Computed values

PBEsol predicts that Si on the Ru site in tetragonal Ru2Al3 (I4/mmm, #139) (remark: not checked against measurements) has a formation energy above that of the most favorable Si site, at the Ru-rich extreme where the formation energy of a native defect falls to zero of 4.52 eV, a formation energy above that of the most favorable Si site, at the Al-rich extreme where the formation energy of a native defect falls to zero of 0.89 eV and a formation energy relative to the most stable Si site, at the midpoint of the chemical potential range of 2.70 eV.